cubic K₂LiGaF₆ (Fm-3m) by PBEsol => calculated energy band gap 6.4 eV
cubic Rh₇Ga (Fm-3m), on the lattice of Co7Ga by PBEsol => calculated energy band gap 0.0 eV
Ga6AlAsSb6 (Imm2) by HISS => calculated energy band gap 1.3 eV
trigonal PbHg₂SeTe₂ (P3m1) by rVV10 => calculated energy band gap 0.0 eV
TiNb2RuN4 (P-3m1) by r2SCAN => calculated energy band gap 0.0 eV
tetragonal ordered K₀.₅Na₁.₅S (P-4m2) by DSH => calculated energy band gap 4.6 eV
hexagonal ZnTe (P6₄22), -2.4% uniaxial strain along [1-100] by HSE06 => calculated energy band gap 1.5 eV; vs measured: unstrained ZnTe (sphalerite, F-43m): band gap 2.25 eV (at Γ)
orthorhombic ordered Sn₀.₂₅Si₀.₇₅ (Imm2), +0.8% uniaxial strain along [001] by mBEEF => calculated energy band gap 0.6 eV
monoclinic Nb₂MoO₈ (Cm) by HSE06 => calculated energy band gap 2.7 eV
monoclinic MgLaNi₂Ga₂ (C2/m) by PBEsol+DMFT => calculated energy band gap 0.0 eV
cubic Hf₄O (Pm-3m) by sX-LDA => calculated energy band gap 0.0 eV
orthorhombic CaYGe₂ (Amm2) by WC => calculated energy band gap 0.0 eV
trigonal CsAlBiH (P3m1) by r²SCANh => calculated energy band gap 1.4 eV
trigonal AcScTeO₆ (P312), +2% uniaxial strain along [0001], other dimensions held by r2SCAN => calculated energy band gap 3.6 eV
monoclinic Hf₂ZrS₂Se₄ (C2/m), -2% biaxial strain in the (001) plane by mBJ => calculated energy band gap 0.9 eV
tetragonal ScCuOS (P4/nmm) by LDA => calculated energy band gap 1.4 eV
orthorhombic ordered In₀.₂₅Al₀.₇₅Sb (Pmm2) by LDA => calculated energy band gap 0.9 eV
tetragonal VPdSi₂ (P4/mmm) by SG4 => calculated energy band gap 0.0 eV
rhombohedral CdHg₂Zn₂O₅ (R3m) by HSE06 => calculated energy band gap 0.5 eV
tetragonal B₇N₅P₂ (I-4m2), at 20 GPa by HSE06 => calculated energy band gap 1.3 eV
rhombohedral Cd₂Be₂S₃Se (R3m), -1.5% uniaxial strain along [1-100], other dimensions held by sX-LDA => calculated energy band gap 2.2 eV
orthorhombic WSiC₂ (Pmn2₁) by PBEsol => calculated energy band gap 0.0 eV
tetragonal Sn₂GeSiAs₄ (I-42m) by HSE06 => calculated energy band gap 0.0 eV
rhombohedral ordered AlSe₀.₅S₀.₅ (R3m), on the lattice of Ga2SeS by DD-RSH-CAM => calculated energy band gap 2.1 eV